Compound & Space group & System & Method & Remark & Hole mass (harmonic mean over directions) [m_e] \\
\hline
HgCu₂SiS₂Se₂ & Fmm2 & - & r2SCAN meta-GGA & - & 0.390 \\
Al₂Ga₂ZnMgO₈ & Imm2 & - & DFT (PBEsol) & doubtful & 1.972 \\
Al₅PSb₃As & Cm & - & SCAN & - & 0.318 \\
PtSnZrS₆ & Cm & atomically thin sheet, 1 layer & rVV10 & - & 0.413 \\
LaCrF6 & Fm-3m & - & r²SCAN+rVV10 & doubtful & 8.467 \\
HfS2Cl2 & C2/m & - & DFT-LDA & - & 2.071 \\
HgCd₃S₂Se₂ & R3m & - & N12 & - & 0.143 \\
CdPb₄S₂Te₃ & Cm & - & DFT (PBEsol) & - & 0.203 \\